Relaxed structures from a DFT study of these cases:
- H2O adsorbed on a full inhibitor layer of 1-hexyne (bound by BuCCH → C6H9* + ½ H2; 6.3 per nm²) on bare Ru(0001)
- the reaction C6H9* + H2O → BuCCH + OH* at a full inhibitor layer of 1-hexyne (bound by BuCCH → C6H9* + ½ H2; 6.3 per nm²) on bare Ru(0001)

They can include metastable forms and reference structures, such as a clean host or a free molecule. Learned potentials proposed many of the starting structures, and made any amorphous part.

A slab (C60H92ORu100), relaxed in r2SCAN+rVV10 with the first 50 atoms held:
253
Lattice="13.485 0 0 -6.7425 11.6784 0 0 0 30" pbc="T T F"
Ru 0 1.557 6
Ru 2.697 1.557 6
Ru 5.394 1.557 6
Ru 8.091 1.557 6
Ru 10.788 1.557 6
Ru -1.349 3.893 6
Ru 1.348 3.893 6
Ru 4.045 3.893 6
Ru 6.742 3.893 6
Ru 9.439 3.893 6
Ru -2.697 6.229 6
Ru 0 6.229 6
Ru 2.697 6.229 6
Ru 5.394 6.229 6
Ru 8.091 6.229 6
Ru -4.046 8.564 6
Ru -1.349 8.564 6
Ru 1.348 8.564 6
Ru 4.045 8.564 6
Ru 6.742 8.564 6
Ru -5.394 10.9 6
Ru -2.697 10.9 6
Ru 0 10.9 6
Ru 2.697 10.9 6
Ru 5.394 10.9 6
Ru 1.348 0.779 8.126
Ru 4.045 0.779 8.126
Ru 6.742 0.779 8.126
Ru 9.439 0.779 8.126
Ru 12.136 0.779 8.126
Ru 0 3.114 8.126
Ru 2.697 3.114 8.126
Ru 5.394 3.114 8.126
Ru 8.091 3.114 8.126
Ru 10.788 3.114 8.126
Ru -1.349 5.45 8.126
Ru 1.348 5.45 8.126
Ru 4.045 5.45 8.126
Ru 6.742 5.45 8.126
Ru 9.439 5.45 8.126
Ru -2.697 7.786 8.126
Ru 0 7.786 8.126
Ru 2.697 7.786 8.126
Ru 5.394 7.786 8.126
Ru 8.091 7.786 8.126
Ru -4.046 10.121 8.126
Ru -1.349 10.121 8.126
Ru 1.348 10.121 8.126
Ru 4.045 10.121 8.126
Ru 6.742 10.121 8.126
Ru 5.405 1.55 10.223
Ru 8.085 1.547 10.222
Ru 2.701 1.562 10.221
Ru 10.789 1.557 10.218
Ru -1.338 3.886 10.219
Ru 1.342 3.882 10.226
Ru 4.045 3.895 10.221
Ru 9.445 3.898 10.212
Ru -2.695 6.233 10.212
Ru 2.702 6.233 10.221
Ru 5.403 6.22 10.222
Ru 8.083 6.22 10.22
Ru -4.04 8.57 10.212
Ru -1.335 8.559 10.219
Ru 1.344 8.556 10.228
Ru 4.046 8.568 10.222
Ru -5.402 10.892 10.22
Ru -2.693 10.906 10.215
Ru 2.704 10.902 10.222
Ru 5.403 10.892 10.228
Ru -0.002 1.586 10.274
Ru 6.741 3.924 10.268
Ru 0.006 6.259 10.27
Ru 6.743 8.595 10.27
Ru 0.007 10.93 10.275
Ru 4.071 0.718 12.321
Ru 9.415 0.723 12.319
Ru 1.384 0.77 12.33
Ru 12.099 0.765 12.347
Ru 2.676 3.051 12.329
Ru 5.361 3.102 12.337
Ru 8.13 3.116 12.32
Ru 10.813 3.057 12.306
Ru -1.381 5.447 12.326
Ru 1.387 5.438 12.333
Ru 4.071 5.386 12.324
Ru 9.421 5.395 12.308
Ru -2.667 7.73 12.304
Ru 2.678 7.723 12.33
Ru 5.363 7.771 12.335
Ru 8.133 7.786 12.325
Ru -4.063 10.066 12.306
Ru -1.378 10.117 12.331
Ru 1.392 10.112 12.343
Ru 4.073 10.057 12.331
Ru 6.746 0.667 12.606
Ru -0.007 3.003 12.596
Ru 6.75 5.34 12.592
Ru 0.003 7.677 12.597
Ru 6.75 10.011 12.597
C 5.229 1.79 13.74
C 8.257 1.826 13.724
C -1.517 4.14 13.722
C 1.506 4.127 13.737
C 5.237 6.455 13.736
C 8.26 6.483 13.721
C -1.51 8.81 13.727
C -5.223 11.143 13.729
C 1.517 8.804 13.751
C 5.236 11.124 13.753
C 8.32 5.21 14.145
C -1.573 7.535 14.142
C -5.146 9.869 14.145
C 5.179 0.517 14.165
C 8.299 0.56 14.164
C -1.588 2.87 14.152
C 1.536 2.852 14.157
C 5.197 5.181 14.156
C 1.548 7.525 14.16
C 5.208 9.847 14.166
H 2.355 1.323 15.344
H 4.374 3.642 15.332
H 2.368 5.969 15.313
H 4.439 8.256 15.308
H 10.592 1.874 15.444
C 1.608 2.114 15.446
H 9.603 4.186 15.435
C 5.117 4.436 15.442
C 8.564 4.538 15.447
H -2.855 6.5 15.425
C -1.813 6.842 15.435
C 1.635 6.769 15.439
H -3.867 8.773 15.383
C 5.148 9.076 15.44
C -4.888 9.169 15.431
H -2.468 10.717 15.367
H 2.886 11.302 15.447
H 12.218 1.283 15.534
C 11.637 2.207 15.459
H 7.966 3.625 15.514
H -1.225 5.921 15.477
H 7.967 8.279 15.502
H 1.282 10.644 15.549
C -1.677 11.467 15.46
C 1.829 11.588 15.473
H 0.666 1.575 15.588
H 6.06 3.902 15.587
H 0.688 6.244 15.591
H 6.112 8.578 15.58
H -0.761 10.884 15.609
H 3.788 1.058 16.649
H 5.452 1.561 16.644
H 8.828 1.752 16.562
H 1.324 3.902 16.634
H -2.186 4.023 16.569
H 8.926 6.342 16.571
H -2.142 8.624 16.607
H -4.376 10.903 16.61
C 4.81 0.675 16.68
C 8.311 0.795 16.692
C 1.903 2.974 16.675
C -1.608 3.1 16.675
H 2.952 3.279 16.666
H -0.562 3.411 16.704
C 4.811 5.283 16.677
C 8.33 5.429 16.665
H 3.762 5.584 16.662
H 7.289 5.76 16.684
H 5.389 6.213 16.654
C 1.966 7.602 16.677
C -1.56 7.699 16.671
H 3.02 7.885 16.657
H -0.515 8.016 16.695
H 1.403 8.542 16.668
C 4.797 9.88 16.691
C -5.05 10.042 16.673
H 3.726 10.086 16.692
H 7.422 10.458 16.704
H 5.301 10.853 16.675
H 7.25 1.04 16.752
H 10.42 2.162 17.919
H 4.564 3.559 17.934
H 9.743 4.43 17.915
H 2.206 5.875 17.935
H -1.392 5.975 17.943
H -2.983 6.679 17.895
C -1.923 6.934 17.937
H 8.105 8.342 17.947
H -3.731 8.882 17.89
C -4.76 9.246 17.938
H 3.119 11.676 17.922
C 8.78 0.134 17.983
H 2.141 1.27 17.964
H 11.991 1.416 18.005
H 0.537 1.936 17.958
C 1.593 2.218 17.961
C 11.486 2.39 17.964
H 8.143 3.749 17.987
H 6.168 4.225 17.951
C 5.112 4.506 17.954
C 8.686 4.701 17.953
H 0.606 6.549 17.951
C 1.663 6.825 17.952
H 4.664 8.152 17.958
H 6.229 8.91 17.956
C 5.16 9.128 17.966
H -2.355 10.707 17.993
H -0.68 11.202 17.993
C -1.705 11.59 17.98
H 1.611 10.803 18.052
C 4.792 0.751 19.227
C 8.444 0.909 19.249
H 5.364 1.682 19.187
H 8.816 1.935 19.2
C 1.915 3.003 19.224
C -1.705 3.172 19.237
H 1.427 3.982 19.213
C 4.785 5.259 19.236
C 8.408 5.493 19.223
H 5.257 6.246 19.246
C 2.001 7.587 19.225
C -1.632 7.684 19.229
H 1.545 8.582 19.214
C 4.8 9.877 19.242
C -4.965 10.031 19.224
H 5.246 10.876 19.249
H 3.741 1.026 19.322
H 2.986 3.176 19.324
H -0.646 3.416 19.318
H -2.259 4.112 19.268
H 3.711 5.411 19.348
H 7.359 5.785 19.284
H 9.001 6.409 19.264
H 3.077 7.725 19.332
H -0.565 7.899 19.305
H -2.176 8.632 19.266
H 3.721 10.004 19.341
H -5.984 10.418 19.291
H -4.289 10.886 19.275
H 7.37 0.946 19.42
H 5.089 0.221 20.132
H 8.889 0.436 20.127
H 1.581 2.475 20.12
H 11.5 2.597 20.123
H 5.134 4.715 20.116
H 8.642 4.906 20.114
H -1.921 7.098 20.105
H 1.646 7.059 20.114
H 5.159 9.348 20.128
H -4.785 9.411 20.105
H -0.562 9.54 20.521
O 0.032 10.171 20.94
H 0.755 9.628 21.265

A slab (C60H92ORu100), relaxed in r2SCAN+rVV10 with the first 50 atoms held:
253
Lattice="13.485 0 0 -6.7425 11.6784 0 0 0 30" pbc="T T F"
Ru 0 1.557 6
Ru 2.697 1.557 6
Ru 5.394 1.557 6
Ru 8.091 1.557 6
Ru 10.788 1.557 6
Ru -1.349 3.893 6
Ru 1.348 3.893 6
Ru 4.045 3.893 6
Ru 6.742 3.893 6
Ru 9.439 3.893 6
Ru -2.697 6.229 6
Ru 0 6.229 6
Ru 2.697 6.229 6
Ru 5.394 6.229 6
Ru 8.091 6.229 6
Ru -4.046 8.564 6
Ru -1.349 8.564 6
Ru 1.348 8.564 6
Ru 4.045 8.564 6
Ru 6.742 8.564 6
Ru -5.394 10.9 6
Ru -2.697 10.9 6
Ru 0 10.9 6
Ru 2.697 10.9 6
Ru 5.394 10.9 6
Ru 1.348 0.779 8.126
Ru 4.045 0.779 8.126
Ru 6.742 0.779 8.126
Ru 9.439 0.779 8.126
Ru 12.136 0.779 8.126
Ru 0 3.114 8.126
Ru 2.697 3.114 8.126
Ru 5.394 3.114 8.126
Ru 8.091 3.114 8.126
Ru 10.788 3.114 8.126
Ru -1.349 5.45 8.126
Ru 1.348 5.45 8.126
Ru 4.045 5.45 8.126
Ru 6.742 5.45 8.126
Ru 9.439 5.45 8.126
Ru -2.697 7.786 8.126
Ru 0 7.786 8.126
Ru 2.697 7.786 8.126
Ru 5.394 7.786 8.126
Ru 8.091 7.786 8.126
Ru -4.046 10.121 8.126
Ru -1.349 10.121 8.126
Ru 1.348 10.121 8.126
Ru 4.045 10.121 8.126
Ru 6.742 10.121 8.126
Ru 5.405 1.549 10.224
Ru 8.084 1.547 10.221
Ru 2.703 1.562 10.222
Ru 10.79 1.556 10.218
Ru -1.337 3.886 10.217
Ru 1.343 3.882 10.226
Ru 4.045 3.895 10.221
Ru 9.445 3.899 10.21
Ru -2.696 6.233 10.211
Ru 2.703 6.234 10.22
Ru 5.403 6.221 10.222
Ru 8.083 6.221 10.219
Ru -4.041 8.57 10.213
Ru -1.335 8.56 10.22
Ru 1.344 8.556 10.228
Ru 4.046 8.568 10.221
Ru -5.401 10.892 10.221
Ru -2.693 10.905 10.22
Ru 2.703 10.902 10.222
Ru 5.404 10.892 10.228
Ru -0.001 1.586 10.274
Ru 6.742 3.924 10.266
Ru 0.005 6.26 10.268
Ru 6.744 8.595 10.27
Ru 0.005 10.93 10.278
Ru 4.073 0.718 12.324
Ru 9.416 0.723 12.317
Ru 1.386 0.771 12.33
Ru 2.676 3.052 12.332
Ru 5.363 3.105 12.334
Ru 8.13 3.116 12.318
Ru 10.811 3.055 12.302
Ru -1.381 5.446 12.323
Ru 1.387 5.442 12.33
Ru 4.072 5.387 12.323
Ru 9.42 5.395 12.307
Ru -2.667 7.731 12.303
Ru 2.677 7.724 12.329
Ru 5.363 7.774 12.333
Ru 8.132 7.784 12.326
Ru -4.064 10.063 12.311
Ru -1.379 10.115 12.344
Ru 1.392 10.112 12.343
Ru 4.073 10.058 12.33
Ru 12.101 0.764 12.35
Ru 6.753 0.665 12.611
Ru -0.001 3.003 12.591
Ru 6.75 5.341 12.591
Ru -0.001 7.678 12.595
Ru 6.749 10.011 12.6
C 5.236 1.792 13.731
C 8.262 1.829 13.725
C -1.514 4.128 13.71
C 1.507 4.14 13.736
C 5.238 6.458 13.733
C 8.261 6.481 13.725
C -1.514 8.803 13.743
C -5.222 11.147 13.73
C 1.516 8.806 13.751
C 5.237 11.12 13.756
C -1.579 2.855 14.137
C 8.319 5.206 14.142
C -1.578 7.522 14.14
C 5.195 0.52 14.164
C 8.319 0.567 14.172
C 1.535 2.869 14.164
C 5.198 5.186 14.156
C 1.543 7.526 14.157
C 5.198 9.842 14.169
C -5.159 9.873 14.15
H 4.367 3.655 15.331
H 2.378 5.992 15.328
H 4.421 8.245 15.297
H 2.341 1.338 15.359
H 10.623 1.858 15.45
H 9.588 4.152 15.424
C 5.113 4.445 15.443
C 8.555 4.518 15.438
H -1.204 5.879 15.423
H -2.851 6.403 15.359
C -1.822 6.78 15.404
C 1.625 6.776 15.439
H -3.865 8.843 15.424
C 5.131 9.064 15.439
C -4.906 9.189 15.446
H -2.521 10.816 15.434
H 2.924 11.288 15.421
H 12.254 1.283 15.53
C 1.606 2.142 15.458
C 11.663 2.201 15.451
H 7.945 3.613 15.493
H 7.989 8.27 15.507
C -1.689 11.527 15.489
C 1.878 11.604 15.481
H 0.66 1.614 15.612
H 6.053 3.905 15.592
H 0.687 6.231 15.579
H 6.094 8.564 15.579
H 1.306 10.678 15.592
H -0.803 10.911 15.67
H 3.973 1.472 16.368
H 8.932 1.793 16.521
H -2.181 4.021 16.542
C 4.83 0.849 16.623
C -1.573 3.117 16.646
H 2.957 3.334 16.648
H -0.537 3.459 16.635
H 5.393 6.224 16.648
H 8.945 6.298 16.591
H -4.563 10.99 16.572
C 8.42 0.841 16.691
H 5.673 1.543 16.668
C 1.919 3.001 16.684
H 1.317 3.916 16.673
C 4.81 5.297 16.675
C 8.33 5.396 16.666
H 3.763 5.605 16.659
H 7.296 5.749 16.682
C -1.623 7.589 16.68
C 1.915 7.626 16.674
H 2.957 7.948 16.66
H -0.604 7.982 16.712
H -2.278 8.464 16.663
H 1.316 8.543 16.654
C 4.772 9.853 16.698
C -5.139 10.065 16.675
H 3.703 10.065 16.695
H 7.298 10.374 16.713
H 5.279 10.826 16.699
H 7.363 1.088 16.782
H -2.932 6.353 17.824
H -1.146 9.979 17.755
H 2.201 1.26 17.901
H 4.572 3.575 17.939
H 9.699 4.321 17.909
C 8.655 4.64 17.947
H -1.277 5.833 17.85
H 0.581 6.531 17.939
C -1.91 6.725 17.9
H 4.604 8.115 17.946
H -3.671 9.143 17.932
H 9.996 0.111 17.951
C 4.583 0.206 17.986
C 8.911 0.219 17.993
H 12.117 1.465 18.005
H 0.605 1.938 17.993
C 1.663 2.208 17.961
H 10.527 2.171 17.958
C 11.587 2.425 17.961
H 8.073 3.712 17.972
H 6.167 4.257 17.96
C 5.11 4.528 17.957
H 2.209 5.921 17.953
C 1.626 6.847 17.951
H 8.266 8.341 17.954
H 6.185 8.841 17.959
C 5.119 9.082 17.965
C -4.748 9.332 17.955
H -3.144 11.418 17.968
H 1.778 10.876 18.074
C -1.152 10.836 18.429
H -0.144 11.234 18.466
H 4.527 1.001 18.74
C 8.533 1.013 19.24
C 2.05 2.924 19.247
C -1.583 3.245 19.205
H -0.542 3.572 19.213
C 4.773 5.286 19.233
C 8.409 5.437 19.22
H 5.244 6.273 19.24
C -1.725 7.405 19.249
C 1.907 7.636 19.22
H 1.43 8.62 19.166
C 4.761 9.827 19.245
C -5.102 10.059 19.246
H 7.46 1.217 19.277
H 9.043 1.979 19.271
H 3.132 3.021 19.342
H 1.628 3.932 19.286
H -2.205 4.141 19.259
H 3.698 5.437 19.338
H 7.373 5.77 19.283
H 9.04 6.328 19.263
H -0.737 7.858 19.335
H 3.683 9.964 19.342
H 7.315 10.269 19.302
H 5.214 10.823 19.26
H -4.579 11.014 19.331
H 2.975 7.803 19.364
H -2.455 8.201 19.404
H -1.389 10.471 19.43
H 8.789 0.465 20.148
H 1.69 2.38 20.124
H 11.726 2.666 20.114
H 5.118 4.747 20.118
H 8.621 4.839 20.11
H -1.84 6.687 20.065
H 1.533 7.11 20.104
H 5.111 9.29 20.13
H -4.834 9.46 20.119
H 0.756 9.123 21.064
O 0.584 9.993 21.438
H 0.724 9.88 22.382

A slab (C60H90Ru100), relaxed in r2SCAN+rVV10 with the first 50 atoms held:
250
Lattice="13.485 0 0 -6.7425 11.6784 0 0 0 30" pbc="T T F"
Ru 0 1.557 6
Ru 2.697 1.557 6
Ru 5.394 1.557 6
Ru 8.091 1.557 6
Ru 10.788 1.557 6
Ru -1.349 3.893 6
Ru 1.348 3.893 6
Ru 4.045 3.893 6
Ru 6.742 3.893 6
Ru 9.439 3.893 6
Ru -2.697 6.229 6
Ru 0 6.229 6
Ru 2.697 6.229 6
Ru 5.394 6.229 6
Ru 8.091 6.229 6
Ru -4.046 8.564 6
Ru -1.349 8.564 6
Ru 1.348 8.564 6
Ru 4.045 8.564 6
Ru 6.742 8.564 6
Ru -5.394 10.9 6
Ru -2.697 10.9 6
Ru 0 10.9 6
Ru 2.697 10.9 6
Ru 5.394 10.9 6
Ru 1.348 0.779 8.126
Ru 4.045 0.779 8.126
Ru 6.742 0.779 8.126
Ru 9.439 0.779 8.126
Ru 12.136 0.779 8.126
Ru 0 3.114 8.126
Ru 2.697 3.114 8.126
Ru 5.394 3.114 8.126
Ru 8.091 3.114 8.126
Ru 10.788 3.114 8.126
Ru -1.349 5.45 8.126
Ru 1.348 5.45 8.126
Ru 4.045 5.45 8.126
Ru 6.742 5.45 8.126
Ru 9.439 5.45 8.126
Ru -2.697 7.786 8.126
Ru 0 7.786 8.126
Ru 2.697 7.786 8.126
Ru 5.394 7.786 8.126
Ru 8.091 7.786 8.126
Ru -4.046 10.121 8.126
Ru -1.349 10.121 8.126
Ru 1.348 10.121 8.126
Ru 4.045 10.121 8.126
Ru 6.742 10.121 8.126
Ru 8.086 1.547 10.225
Ru 2.701 1.563 10.213
Ru 5.406 1.55 10.218
Ru 10.788 1.559 10.221
Ru -1.339 3.886 10.226
Ru 1.34 3.885 10.219
Ru 4.046 3.896 10.211
Ru 9.445 3.897 10.223
Ru -2.698 6.23 10.222
Ru 2.699 6.235 10.215
Ru 5.407 6.223 10.218
Ru 8.087 6.218 10.23
Ru -4.041 8.565 10.219
Ru -1.338 8.555 10.22
Ru 1.342 8.555 10.224
Ru 4.046 8.568 10.221
Ru -5.4 10.892 10.22
Ru -2.697 10.904 10.211
Ru 2.703 10.904 10.223
Ru 5.405 10.891 10.225
Ru 0 1.587 10.27
Ru 6.749 3.923 10.27
Ru 0 6.259 10.273
Ru 6.75 8.592 10.274
Ru 0.008 10.931 10.267
Ru 4.072 0.723 12.305
Ru 9.421 0.716 12.328
Ru 1.389 0.777 12.326
Ru 12.105 0.765 12.337
Ru 2.675 3.06 12.308
Ru 5.36 3.113 12.324
Ru 8.129 3.101 12.335
Ru 10.815 3.051 12.326
Ru -1.384 5.439 12.343
Ru 1.386 5.446 12.328
Ru 4.07 5.393 12.3
Ru 9.421 5.386 12.335
Ru -2.664 7.729 12.314
Ru 2.678 7.724 12.324
Ru 5.365 7.777 12.332
Ru 8.136 7.772 12.347
Ru -4.063 10.063 12.309
Ru -1.379 10.125 12.32
Ru 1.389 10.11 12.335
Ru 4.075 10.057 12.327
Ru 6.74 0.669 12.592
Ru 0.002 3.004 12.598
Ru 6.739 5.34 12.595
Ru 0.002 7.675 12.606
Ru 6.757 10.009 12.596
C 5.229 1.809 13.721
C 8.251 1.786 13.737
C 1.513 4.14 13.726
C 5.226 6.467 13.729
C -1.512 8.834 13.722
C 1.516 8.801 13.741
C -5.221 11.149 13.723
C 5.243 11.129 13.737
C -1.514 4.131 13.751
C 8.249 6.45 13.751
C 5.163 0.538 14.145
C 1.573 2.865 14.144
C 5.144 5.193 14.142
C 8.29 0.511 14.157
C -1.55 2.855 14.164
C 8.278 5.172 14.165
C 1.568 7.528 14.165
C -1.554 7.568 14.162
C -5.152 9.879 14.153
C 5.207 9.855 14.156
H 11.119 1.298 15.319
H 9.038 3.58 15.312
H 4.396 8.317 15.34
H 2.36 10.643 15.329
H 2.85 1.829 15.432
C 11.848 2.102 15.445
C 1.81 2.176 15.441
H 3.869 4.087 15.376
C 8.335 4.405 15.442
C 4.889 4.486 15.425
H 2.466 6.038 15.355
H -2.888 6.637 15.444
H -3.844 8.886 15.445
C 5.138 9.113 15.444
H -2.863 11.191 15.433
C 1.623 11.442 15.441
C -1.825 11.543 15.448
H 1.216 1.259 15.487
H 5.521 3.596 15.487
H -1.287 5.97 15.543
C 1.681 6.793 15.455
C -1.829 6.917 15.469
H 8.016 8.291 15.535
C -4.89 9.216 15.461
H -1.226 10.631 15.515
H -0.687 1.581 15.6
H 7.367 3.915 15.584
H 0.762 6.215 15.604
H 6.083 8.581 15.585
H 0.675 10.914 15.584
H 4.548 1.668 16.572
H 2.158 3.959 16.603
H 4.366 6.2 16.628
H -2.078 8.756 16.567
H 5.41 10.901 16.638
H -4.558 11.034 16.572
C 8.675 0.605 16.679
C 5.147 0.757 16.665
H 9.726 0.9 16.667
H 6.187 1.091 16.685
H 8.101 1.537 16.66
C 11.512 2.934 16.683
C 1.561 3.045 16.671
H 10.457 3.211 16.662
H 0.521 3.379 16.683
H -1.414 3.877 16.673
C 8.694 5.211 16.689
C 5.053 5.348 16.673
H 9.764 5.415 16.683
H 6.06 5.777 16.699
H 8.191 6.186 16.672
C 1.948 7.666 16.682
C -1.562 7.798 16.69
H -0.5 8.04 16.746
H 2.972 8.043 16.65
H 1.31 8.556 16.661
C 4.838 9.968 16.676
C -5.131 10.107 16.678
H 3.787 10.264 16.67
H 7.306 10.414 16.709
H 11.292 1.203 17.937
H 2.948 1.994 17.912
C 1.896 2.288 17.949
H 5.428 3.639 17.919
H 3.768 4.142 17.885
C 4.788 4.529 17.929
H -3.111 7.003 17.927
H -3.669 9.176 17.92
H 2.165 10.549 17.925
H 0.566 11.231 17.948
H -3.008 11.44 17.918
C 4.792 0.029 17.954
H 1.334 1.347 17.967
H -0.603 1.9 17.962
C 11.822 2.16 17.959
H 8.828 3.487 17.962
H 7.265 4.25 17.964
C 8.335 4.465 17.968
H 2.358 5.99 17.96
H -1.614 6.111 18.022
H 0.692 6.505 17.978
C 1.722 6.882 17.969
C -2.028 7.127 17.976
H 4.626 8.25 17.953
H 8.25 8.421 18.004
H 6.217 8.945 17.957
C 5.156 9.208 17.958
C -4.737 9.397 17.966
H -1.409 10.755 17.988
C 1.625 11.502 17.952
C 8.703 0.565 19.237
C 5.073 0.822 19.223
C 11.473 2.909 19.237
C 1.63 3.07 19.228
H -1.565 3.907 19.242
C 8.702 5.219 19.239
C 4.988 5.298 19.225
H 8.27 6.225 19.237
C 1.988 7.688 19.233
H 1.426 8.626 19.228
C 4.818 9.978 19.227
C -5.037 10.175 19.24
H 5.29 10.965 19.225
H 9.778 0.708 19.349
H 6.123 1.111 19.282
H 8.24 1.556 19.255
H 4.482 1.74 19.263
H 10.395 3.036 19.344
H 0.589 3.389 19.286
H 2.247 3.969 19.285
H 9.782 5.328 19.341
H 5.993 5.72 19.284
H 4.281 6.127 19.304
C -1.672 7.879 19.25
H 3.042 7.948 19.325
H -2.092 8.888 19.251
H 3.743 10.135 19.323
H 7.386 10.408 19.322
H -4.494 11.122 19.27
H -0.593 7.974 19.369
H 8.35 0.017 20.115
H 4.838 0.238 20.116
H 11.833 2.38 20.122
H 1.843 2.467 20.114
H 4.844 4.656 20.098
H 8.334 4.703 20.129
H 1.705 7.132 20.13
H -2.06 7.364 20.132
H 5.157 9.448 20.12
H -4.752 9.603 20.126
